First-principles data

- (113)-oriented monoclinic Sr8K2Te9 surface [P2/m, no. 10]: r2SCAN+rVV10 (remark: about 0.4 eV more on a face of like energy) semilocal EA 2.95 eV, ionization potential (semilocal DFT) 4.38 eV
- Nb2SiS4F3 [R3m]: vdW-DF3-opt2 calculated density 3.36 g cm⁻³, energy relative to competing phases 56 meV atom⁻¹, total density of states (TDOS) at EF 0.29 per eV per atom
- Ti12Ta8PdPt2Au9C16 [P-3m1]: r2SCAN meta-GGA calculated density 12.02 g cm⁻³, E_coh 6.73 eV per atom, total density of states (TDOS) at EF 0.40 per eV per atom
- rhombohedral CuHf32C28S8 [R3m, no. 160]: DFT (PBEsol) ΔHf -1.06 eV per atom
- anti-bixbyite Zn3N2: OFR2 net magnetic moment μ 0.00 Bohr magnetons per atom
- tetragonal FeTa4Si3 [I4/mcm, no. 140]: r2SCAN meta-GGA V/N 15.0 Å3/atom
- La3InHf5Se3S10 [C2/m]: r2SCAN meta-GGA weighted surface energy of the Wulff shape 0.17 J/m2, largest {hkl} Wulff area fraction 83 %, flatness of the Wulff construction 8.72, Wulff shape elongation 1.07, Wulff shape sphericity Ψ 0.46
- Cu2ZnSiSe4 [I-4]: HSE06 with spin-orbit coupling calculated band gap Eg 1.86 eV; vs measured: Cu2ZnSiSe4 (orthorhombic, wurtzite-derived, Pmn21): band gap 2.2 eV